Computed values

| crystal | symmetry | theory | result | measured |
|---|---|---|---|---|
| hcp rhodium | P6₃/mmc, #194 | PBE | ρ 12.13 g cm⁻³; average distance from each atom to its closest neighbor 2.698 Å; lattice constant a 2.725 Å; c-axis lattice parameter 4.383 Å; average nearest-neighbor distance at the 12-coordinate Rh site 2.711 Å | Rh (fcc, Fm-3m): density = 12.5 g/cm³ (298 K) |
| BiTiO₃ | R3m, #160 | PBEsol | ρ 8.198 g cm⁻³; average distance from each atom to its closest neighbor 2.040 Å; lattice constant a 5.570 Å; c-axis lattice parameter 6.895 Å; average nearest-neighbor distance at the 6-coordinate Ti site 1.981 Å | - |